First-principles data

crystal	space group	functional	remark	heat of formation [eV per atom]
Al3C2Si	P6_3/mmc, No. 194	SevenNet-l3i5 (machine-learned potential)	doubtful: it relaxed to a cell whose proportions differ from the given one's by over 8%	0.23